ScCsSeTe [R3m, No. 160] by PBE0 => calculated direct band gap 2.937 eV
calcium arsenide [P-3m1, No. 164] by M08-HX => calculated direct band gap 3.749 eV
TiMg6O8 [Fm-3m, No. 225], -1.5% [001] uniaxial strain by DSH => calculated direct band gap 7.749 eV
Cd3MgSSe3 [R3m, No. 160], +2% biaxial strain in (0001), no Poisson relaxation by DD-RSH-CAM => calculated direct band gap 2.258 eV